Computed values

Co3Cu2 (P-3m1, trigonal), ε_[0001] = +1.2%, uniaxial by DFT-PBEsol → calculated E_gap 0.00 eV
B2 AlPd (Pm-3m, cubic), ε_[110] = -1.6%, uniaxial by DFT-PBEsol → volume per atom 14.0 A^3/atom
RbKNb2O6 (P4/mmm, tetragonal), ε_[001] = +1.6%, uniaxial by DFT-PBE (remark: doubtful) → mh* (harmonic average over directions) 1.526 m_0
GeSc2Se2Te2 (I-4m2), +1.5% uniaxial strain along [100] by PET-OMAD-S (machine-learned potential) → energy relative to the unstrained structure 2.300 meV/atom, uniaxial stress (tension positive) 1.872 GPa
Hf2FeNi3 (P63/mmc) by DFT-PBE → calculated E_CBM − E_VBM over the mesh k-points only (may exceed the true Eg, taken as 0 if below 0.1 eV) 0.00 eV
SiGe (P6_3/mmc, hexagonal) by DFT-PBE → E_form 0.35 eV/atom
ReSSe (P-3m1), -1% biaxial strain in the (0001) plane by r2SCAN+rVV10 → electronic DOS in a window of about ±0.2 eV centered on the Fermi energy 0.616 states/eV per atom
CaCl2 (R-3m), on the lattice of CdCl2 by HSE06@PBE → calculated minimum direct band gap 7.366 eV [expt.: unstrained CaCl2 (Pnnm): band gap = 10.5 eV (single crystal, XPS and quantum yield)]